Calculated properties

| compound | symmetry | case | method | remark | result |
|---|---|---|---|---|---|
| amorphous InGaZnO₄ with a low mass density of 4.75 g cm⁻³ | - | O atom (bonded to 2 In and 1 Ga at 1.85 to 2.16 Å), defect-free, quenched sample 7 | DFT-r2SCAN | such values missed their lab check; a learned potential made the glass | ¹⁷O quadrupolar coupling constant C_Q 5.29 MHz; asymmetry parameter η of the electric field gradient tensor 0.32 |
| α-quartz SiO2 | P3221 | interstitial O next to interstitial O, in its lowest form at each charge | DFT-HSE06 | the supercell may bias an open shell's anisotropy; not checked against measurements | lowest eigenvalue of the elastic dipole tensor in charge state -1, with the Fermi level at the VBM (positive for lattice expansion) 5.3 eV; intermediate principal double-force moment of the defect (elastic dipole, positive = expansive), charge -1, Fermi level at the top of the valence band 7.2 eV; largest elastic dipole eigenvalue at charge -1, Fermi energy at the valence-band maximum (positive if the lattice expands) 12.3 eV |